We ran the study of a defect (r2SCAN+rVV10, along one configuration coordinate) on a nickel atom occupying a copper lattice site in Cu2Ga2Te3S in C2, #5 and found that its defect electron-phonon coupling strength (Huang-Rhys S) is 6.2 and its acceptor emission bandwidth at RT is 0.20 eV.

We ran the study of a defect (r2SCAN, along one configuration coordinate) on a gallium atom occupying a hafnium lattice site in Sr2HfO4 in P4_2/ncm, #138 and found that its defect electron-phonon coupling strength (Huang-Rhys S) is 22.2.

We ran the study of a defect (r2SCAN, along one configuration coordinate) on Ca on Y's site in M'-YTaO4 in P2/c and found that its defect electron-phonon coupling strength (Huang-Rhys S) is 22.9 and its acceptor emission bandwidth at RT is 0.752 eV.

We ran the study of a defect (r2SCAN, along one configuration coordinate) on a thallium atom occupying a lead lattice site in Pb3ZrTi2O9 in Pmm2, #25 and found that its defect electron-phonon coupling strength (Huang-Rhys S) is 21.7 and its acceptor emission bandwidth at RT is 0.577 eV.

We ran the study of a defect (r2SCAN, along one configuration coordinate) on Pd on Ag's site in Ag2HgGeSeS3 in Cm and found that its defect electron-phonon coupling strength (Huang-Rhys S) is 20.1 and its acceptor emission bandwidth at RT is 0.27 eV.

We ran the study of a defect (r2SCAN, along one configuration coordinate) on Mg on Sc's site in Sr2Sc2O5 in C2/m and found that its defect electron-phonon coupling strength (Huang-Rhys S) is 42.7 and its acceptor emission bandwidth at RT is 0.832 eV.

We ran the study of a defect (r2SCAN, along one configuration coordinate) on a boron atom occupying a carbon lattice site in 8H-SiC in P6_3mc, #186 and found that its defect electron-phonon coupling strength (Huang-Rhys S) is 3.5 and its acceptor emission bandwidth at RT is 0.42 eV.

When a carbon atom occupying a nitrogen lattice site in Ge3N4 in P31c, #159 is calculated with the study of a defect (r2SCAN, along one configuration coordinate), the defect electron-phonon coupling strength (Huang-Rhys S) is 12.1 and the acceptor emission bandwidth at RT is 0.537 eV.